{"formula": "La2Rh5Cu5", "sg": "#47", "xc": "r2SCAN meta-GGA", "CIELAB lightness L*": 83, "CIELAB a*": 0.00, "CIE b*": 5, "chroma C*": 5}
{"formula": "LaZrTiIr2", "sg": "I-4m2", "xc": "r2SCAN meta-GGA", "R at λ = 450 nm [%]": 43, "R at λ = 550 nm [%]": 48, "R at λ = 633 nm [%]": 54, "R at λ = 650 nm [%]": 55}
{"formula": "FrAgGeO3", "sg": "#12", "xc": "r2SCAN meta-GGA", "volume per atom [A^3/atom]": 22.9}
{"formula": "Na2ZnCoF7", "sg": "#74", "xc": "r2SCAN+U", "electron density-of-states effective mass [m_e]": 21, "effective density of states in the conduction band at 300 K [per cm³]": 2.4e+21, "splitting between the lowest CB and the next like-spin CB [eV]": 0.00, "hole eff. mass [m_e]": 2.6, "m*_DOS,h [m_e]": 3.3, "effective valence band density of states (300 K) [per cm³]": 1.5e+20}
{"formula": "YMg16Al12", "sg": "I-43m", "xc": "r2SCAN meta-GGA", "average Bader volume of Y [Å^3]": 17.0, "average Bader volume of Mg [Å^3]": 8.3, "average Bader volume of Al [Å^3]": 35.4}
{"formula": "MgMn8Si10O30", "sg": "P1", "xc": "r2SCAN+U", "electron band mass [m_e]": 15.00}
{"formula": "LaMg3Rh4", "sg": "#123", "xc": "r2SCAN meta-GGA", "R at λ = 450 nm [%]": 53, "R at λ = 550 nm [%]": 54, "R at λ = 633 nm [%]": 56, "R at λ = 650 nm [%]": 57}
{"formula": "Hf2Zr3TiN6", "sg": "#12", "xc": "r2SCAN meta-GGA", "C44 [GPa]": 194, "C55 [GPa]": 190, "C66 [GPa]": 159, "C15 [GPa]": -43.4, "C25 [GPa]": 37.2, "C35 [GPa]": -0.3}
{"formula": "Hf3As", "sg": "#15", "xc": "r2SCAN meta-GGA", "ε″ (interband, 3 eV)": 14, "ε″ (interband, 5 eV)": 9.0}
{"formula": "Li4Sr3As2P2", "sg": "#71", "xc": "HSE06 hybrid DFT", "calculated electronic band gap [eV]": 0.64}
{"formula": "C12H14N2O2S2", "sg": "#2", "xc": "r2SCAN+rVV10", "energy above the ground-state hull [meV/atom]": 181, "cohesive energy of the solid [eV per atom]": 4.75, "calculated density [g/cm3]": 1.52}
{"formula": "SrIn3", "sg": "#63", "xc": "r2SCAN meta-GGA", "volume per atom [A^3/atom]": 28.8}
{"formula": "ordered MgGa3.75Al0.25", "sg": "#123", "xc": "r2SCAN meta-GGA", "enthalpy of formation [eV per atom]": -0.01}
{"formula": "LaCoSeO6", "sg": "#149", "xc": "r2SCAN+U", "O quadrupolar coupling constant CQ (absolute value) [MHz]": 7.98, "highest nuclear quadrupole resonance frequency of oxygen [MHz]": 2.19}
{"formula": "Ba3Ag4Ga4", "sg": "#71", "xc": "r2SCAN meta-GGA", "energy width ΔE of the hyperbolic window [eV]": 0.00, "average interband dielectric loss factor ε″ over the 800–2500 nm band": 41}
{"formula": "K2AgCeBr6", "sg": "P21/c", "xc": "r2SCAN+U", "volume per atom [A^3/atom]": 33.6}